Calculations on a substrate-free HfO2 film with a thickness of 6 cation layers, cut parallel to the (100) plane of the polar Pca21 crystal (clean slab at -1.5% equibiaxial strain, polar axis along [001]) with one-shot HSE06 on r2SCAN+rVV10 orbitals and geometries (remark: not checked against measurements; the k-mesh can miss a band edge) yield an average bulk-based EA of the two surfaces of 2.64 eV.
With RPBE, we obtain for a single Cu adatom on Cu(111) with a quarter monolayer of I (remark: not checked against measurements; the added element's arrangement is assumed) a hopping barrier along the easiest diffusion direction of 0.124 eV.
With r2SCAN+rVV10, we obtain for the reaction Al* + 3 F* + HCl(g) → Al vacancy + AlF2Cl(g) + HF(g) at a top Al atom (originally bonded to 2 O and 2 F) on amorphous Al2O3 surface with an F coverage of 7.2 nm⁻² (A = 1.11 nm² per surface cell) (remark: this method missed its lab check on which materials etch; one patch of a glass that a learned potential made; the surface is metastable, as it has a lower form) an overall reaction energy per atom removed of 3.54 eV.
Calculations on the gas-phase reaction Al(CH2CHCH2)(CH3)2 → Al(CH3)2 + CH2CHCH2 with r2SCAN+rVV10//PBE0-D3(BJ) (remark: not checked against measurements) yield a ΔH_298K of reaction of 267.4 kJ/mol.
With LAK ΔSCF on r2SCAN geometries, we obtain for a Ga atom (with a share of the trapped electrons; neighbours O at 1.87, 1.90 and 1.92 Å; nearest metal In at 2.64 Å; 1.58 Å from the defect) at an O vacancy (charge 0; the missing O was bonded to 1 In and 2 Ga; nearest metals Ga at 1.6 Å, In at 1.7 Å, Ga at 2.5 Å, Zn at 3.0 Å and Ga at 3.5 Å) in a-InGaZnO4 at a low density of 5.53 g/cm³ (remark: not checked against measurements; a learned potential made the glass) a Ga 2p core-level shift (CLS) from the mean Ga binding energy in the pristine film of -0.49 eV.
With B2GP-PLYP-D3(BJ)//ωB97X-D3(BJ), we obtain for the splitting of a free CH2FCH2 molecule into neutral CH2FCH and H fragments (parent molecule: 2-fluoroethyl radical) (remark: not checked against measurements; a ground state's spin is unsure) a BDE at 0 K of 4.59 eV.
Calculations on P21/c HfO2 with 3.12% of the cations replaced by In and 3.12% by Nb (stress-free, Hf30InNbO64 SQS supercell, one configuration) with r2SCAN+rVV10 (remark: not checked against measurements) yield an E − E_Pca2_1 of -41.2 meV per formula unit.
Calculations on a Si atom (in C3H9Si; bonded to 3 C, and to N of the surface) of the adsorbed product of the step N-H* + SiMe3(NMe2) → N-SiMe3* + HNMe2 on GaN(10-10) with one NH2 adsorbed at each top-layer Ga site and one H at each top-layer N site (adsorbate coverage of 1.01 per nm²) with r2SCAN on r2SCAN+rVV10 geometries (remark: the product may have lower forms) yield a ground-state q_Bader(Si) of 2.86 e, a Bader charge of Si with the core hole (hole charge included) of 2.13 e and a gain in QTAIM electron population of the adsorbate due to the core hole (exaggerates the charge transfer) of 0.33.